Simulation summary

VNi3Se4 (space group P-43m), Mn substituting for V, 1 in 4 by PBEsol -> substitutional energy 0.8 eV
Sr3IrN3 (space group P63/m), C substituting for N, 1 in 12 by MACE-MPA-0 (machine-learned potential) -> substitutional energy 1.5 eV